Computed values

## Ba5Ge3 [P4/ncc], (112) surface
r2SCAN meta-GGA results
WF: 1.87 eV

## SrLaInSeS3 [No. 26]
the study of doping limits (r2SCAN+rVV10, against HSE06's band edges) results
n-type pinning energy below the CBM: 0.20 eV
E_pin(p-type) − E_VBM: 0.98 eV
min(n-type doping limit below CBM, p-type doping limit above VBM): 0.20 eV

## lithium titanium nitride (Li2TiN2) [No. 164]
r2SCAN+D4 results
ΔHf: -1.28 eV/atom

## Na3BO3 [No. 167]
r2SCAN meta-GGA results
ρ: 2.41 g cm⁻³
formation energy with respect to competing phases: 31 meV atom⁻¹
cohesive energy per atom: 4.67 eV/atom

## La-Pd-Ga compound La2Pd3Ga7 [No. 187], (10-10)-oriented surface
the study of adsorption in HSE06 (starting from r2SCAN's structures) results
HSE06 adsorption energy of H: -0.41 eV
ΔE_ads(CO) at the HSE06 level: -0.72 eV
ΔE_ads(H) − ΔE_ads(CO) (HSE06): 0.31 eV

## SrAg2GeS4 [No. 23]
r2SCAN+rVV10 results
net spin moment: 0.00 μB per atom

## silver niobium fluoride (AgNb3F18) [No. 2], spin polarization neglected
r2SCAN+rVV10 results
ρ: 4.05 g cm⁻³
cohesive energy per atom: 4.74 eV/atom

## BN [No. 194]
DD-RSH-CAM results
theoretical bandgap energy: 6.18 eV
lab value: band gap = 5.97 eV (hexagonal, bulk)

## zinc-blende InAs
HSE06 hybrid DFT results
theoretical smallest direct gap: 0.35 eV
theoretical band gap including spin-orbit coupling: 0.22 eV
lab value: band gap = 0.35 eV (298 K), band gap = 0.36 eV (zinc blende)

## manganese rhodium boride (MnRhB2) [No. 14], (001)-oriented surface
r2SCAN meta-GGA results
WF: 4.98 eV

## Nb-Mn-Co compound NbMnCo2 [No. 225]
the RPA on formation and cohesion (on r2SCAN's orbitals) results
remark: from α-Mn and ferromagnetic hcp Co
ACFDT-RPA formation energy: -0.10 eV/atom

## (XeF2)(TeF6) [No. 148], (10-14)-oriented surface
r2SCAN+rVV10 results
remark: perhaps lowered by a distortion
surface formation energy: 0.03 J m-2